{"compound": "TaWB2(111) surface", "space_group": "#38", "method": "DFT (r2SCAN)", "remark": "on the TaB side of (111), next to Ta and W, at a higher saddle than the lowest, with the bond at 1.21 Å", "transition-state energy for splitting N2 in r2SCAN [eV]": 0.50}
{"compound": "Cs2Cu2ThS4(100) surface", "space_group": "#55", "method": "DFT (r2SCAN)", "remark": "perhaps lowered by a distortion", "surface energy [J/m2]": 0.30}
{"compound": "CdZn2F6(210) surface", "space_group": "#60", "method": "DFT (r2SCAN)", "surface energy [J/m2]": 0.64}
{"compound": "Na2Ba2(O2)3", "space_group": "#12", "method": "DFT (r2SCAN)", "formation energy [eV/atom]": -1.71}